Computed values

Q: What does AM05 give for SnSiO4 in P21, monoclinic (uniaxial strain ε = +1.2% along [100])?
A: The directional harmonic mean hole mass ⟨1/mh*⟩⁻¹ is 4.499 m_e.

Q: What does PBE+U give for Cu2PtWO6 in R-3, rhombohedral (remark: doubtful: the gap is so narrow that the bands may be inverted)?
A: The directional harmonic mean hole mass ⟨1/mh*⟩⁻¹ is 1.217 m_e.

Q: What does revTPSS give for Al7P3As2Sb2 in R3m?
A: The directional harmonic mean hole mass ⟨1/mh*⟩⁻¹ is 0.280 m_e.

Task: estimate the optB88-vdW result for HfTiO4 in Pmn21 (at 20 GPa).
Answer: directional harmonic mean hole mass ⟨1/mh*⟩⁻¹ 3.333 m_e